[SevenNet-l3i5 (machine-learned potential)] MoW in Cmmm (remark: without LO-TO splitting): highest zone-center phonon = 217 cm-1
[HSE06@PBE] ordered K0.5Li0.5Ta0.5Nb0.5O3 in R3: calculated band gap = 4.46 eV
[DFT-LDA] MgY4ScFe2 in R-3m, same cell size and shape as MgY4ScOs2: magnetic moment = 0.16 μB/atom
[HSE06@PBE] TlGaF4 in I-4m2: calculated smallest direct gap = 5.134 eV
[GGA-PBE] MoRh in R-3m, +1% biaxial strain in the (0001) plane: lowest optical phonon at the zone centre (negative if imaginary) = 103.0 cm⁻¹
[GGA-PBE] HfO2 in P42/nmc: electron effective mass = 0.86 m_e
[GGA-PBEsol] Mo3CB2 in Amm2: volume = 10.8 Å³/atom
[GGA-PBE] CaNi6As4 in P-6m2: lattice constant a = 6.878 Å, lattice constant c = 3.752 Å
[GGA-PBE] TiTaO4 in P-4m2, on the lattice of YTaO4: mean distance to the nearest neighbour = 1.994 Å, mean distance from the Ti site to its 4 nearest neighbours = 2.014 Å
[SCAN] ordered Hf0.5Ti0.5O2 in I-4m2, +1.5% (110) biaxial strain, out-of-plane dimension fixed: electron effective mass = 0.86 m_e
[GGA-PBE] InAlAsP in P3m1: density = 4.123 g/cm³, mean distance to the nearest neighbour = 2.458 Å, lattice constant a = 4.124 Å, lattice constant c = 6.772 Å, mean distance from the P site to its 4 nearest neighbours = 2.511 Å
[GGA-PBEsol] ordered In0.2Ga0.6Al0.2P in R3m (remark: doubtful): mean electronic relative permittivity = 10.24, long-wavelength refractive index (mean over directions) = 3.200
[CHGNet 0.3.0+D3(BJ) (machine-learned potential)] ordered Zr0.5Ti0.5Cl4 in P2, under biaxial strain of +0.5% in the (001) plane: energy relative to the unstrained cell = 0.120 meV/atom, mean in-plane stress, positive in tension = 0.158 GPa
[r²SCAN] spinel MgSc2Se4 in Fd-3m: hole mass (harmonic mean over directions) = 0.451 m_e
[HSE03] double perovskite Ba2CoMoO6, under 10 GPa pressure: magnetic moment = 0.30 μB/atom
[GGA-PBEsol] BaCrO2 in P4/mmm, under biaxial strain of -1% in the (001) plane: magnetic moment = 0.00 μB/atom